When LaCuSi (P6₃/mmc) (face: (0 0 1), rich: La) is calculated with r²SCAN, the minimum surface energy over (001) terminations at the highest allowed lanthanum chemical potential is 0.76 J m-2 and the Φ_(001) for the lowest-energy termination at the La-rich limit is 3.21 eV.